Computed values

At the r²SCAN+U level, Sr₂CrNpO₆ (I4/m, no. 87) shows a distance to the next valence band of its spin of 0.62 eV.